Calculated properties

With r2SCAN, we obtain for Sr$_2$SCl$_2$ in P6$_3$mc, no. 186 a volume per atom of 30.3 Å^3/atom.

With r2SCAN+U, we obtain for Co$_2$As$_2$O$_5$ in C2, no. 5 a net spin moment of 0.00 μ_B/atom.

Calculations on MgLu$_2$Ag$_2$Te$_5$ in R3m, no. 160 with HSE06 yield a computed smallest valence-to-conduction band separation at the same k-point of 2.37 eV.

With an optimally tuned hybrid with spin-orbit coupling, we obtain for PtNa$_2$H$_4$ in I4/mmm, no. 139 a computed E$_{gap}$ of 4.12 eV.

Calculations on Co(NH3)(NH2)Cl in P1 with r2SCAN+rVV10 yield a volume per atom of 9.8 Å^3/atom.

With r2SCAN, we obtain for Mo$_4$W$_4$C$_3$ in P2/m, no. 10 a bulk modulus of 314 GPa.

With r2SCAN, we obtain for Mg3OsH6 in Cm a net spin moment of 0.00 μ_B/atom.

Calculations on Na4CoO4 in P-1 with r2SCAN yield a volume per atom of 13.5 Å^3/atom.